We ran r²SCAN on a Zn atom (bonded to 4 O; 2.44 Å from the defect) at interstitial H (charge -1; as H on metal; nearest metals Ga at 1.6 Å, Zn at 2.4 Å, Zn at 2.4 Å, Zn at 2.8 Å and In at 3.0 Å) in underdense amorphous InGaZnO4 of density 5.24 g/cm³ (remark: not checked against measurements; a learned potential made the glass; usually not the lowest form at this charge; without the cell's charged background, about 0.2 eV higher per unit of positive charge; with the core hole its sign may differ) and found that its initial-state chemical shift of the Zn 1s binding energy from its mean in the defect-free film is -0.21 eV and its defect-induced initial-state shift in the Zn 1s binding energy of the same atom is -0.07 eV.